First-principles data

Sn3Ga2La4Ge3 in No. 5 was studied in DFT-LDA, where its theoretical energy band gap equals 0.00 eV.